Simulation summary

When stibnite S3Sb2 (+1% axial strain in the [001] direction) is calculated with HSE06+D3, the calculated band gap is 1.88 eV. Experiment gives unstrained S3Sb2 (Pnma) a band gap of 1.78 eV (direct).
When CoMg2Zn3 (space group R-3m, No. 166) is calculated with optB86b-vdW, the volume is 15.0 Å³ per atom.
When Rb2InBiCl6 (space group R3) is calculated with DFT-r2SCAN, the mean electron effective mass is 0.92 electron masses.
We ran r2SCAN+SOC on BiNbTiV (space group I4/mmm, No. 139) (-1% isotropic strain within the (100) plane) and found that its calculated band gap is 0.00 eV.
We ran PET-MAD-S 1.6 (machine-learned potential) on AlAsGa3N2Sb (space group Pmm2, No. 25) and found that its shear modulus (Hill average) is 38.27 GPa, its Young's modulus (Hill average) is 101.3 GPa, its highest zone-centre vibration of the computed cell is 538.5 cm⁻¹, its Poisson's ratio (Hill average) is 0.323, its longitudinal speed of sound in a polycrystal is 5.152 km/s and its transverse speed of sound in a polycrystal is 2.634 km/s.
When MgCd2SeSTe (space group Cm) (+2% biaxial strain in the (001) plane) is calculated with vdW-DF2, the energy relative to the unstrained cell is 3.571 meV/atom and the mean in-plane stress, positive in tension is 0.959 GPa.
When CuLuSSe2Sr (space group Cmc2_1, No. 36) is calculated with PET-OMAD-S (machine-learned potential), the bulk modulus is 51 GPa.
When AsIn4NSb2 (space group Pm, No. 6) is calculated with DFT (LDA), the density of states within about 0.4 eV of the Fermi level is 0.150 states/eV per atom.
When AgInLa6Zn4 (space group I4/mmm, No. 139) (lattice parameters set to Y6InAgZn4 values) is calculated with DFT-r2SCAN, the mean distance to the nearest neighbour is 3.101 Å and the mean distance from the La site to its first shell of neighbours is 3.300 Å.
We ran OFR2 on CuMgO2 (space group Cmme, No. 67) and found that its density of states within about 0.4 eV of the Fermi level is 0.270 states/eV per atom.
When Br3Cl2ISc2 (space group P1, No. 1) is calculated with PET-MAD-S 1.6+D3(BJ) (machine-learned potential), the formation energy is -2.21 eV per atom.
We ran optPBE-vdW on Mg2BeHgZn2S6 (space group C2) and found that its formation energy is -1.06 eV per atom.
When Cd7S4Se2Te (space group Cm, No. 8) is calculated with rev-vdW-DF2, the calculated smallest direct gap is 0.222 eV.
When WPtCu (space group P4/nmm) (-2% biaxial strain in the (110) plane) is calculated with DFT-PBEsol, the density of states within about 0.2 eV of the Fermi level is 0.435 states/eV per atom, the energy relative to the unstrained cell is 10.46 meV/atom and the mean in-plane stress, positive in tension is -6.093 GPa.
We ran DFT-HSE06 on Be2CdS4Zn (space group Pc, No. 7) and found that its density is 3.744 g/cm³, its mean distance to the nearest neighbour is 2.190 Å, its lattice constant a is 6.071 Å, its lattice constant b is 6.351 Å, its lattice constant c is 9.608 Å and its β of the conventional cell is 129.1 °.
We ran DFT-PBEsol on AgGaSc (space group P6_3/mmc, No. 194) and found that its formation energy is -0.39 eV per atom.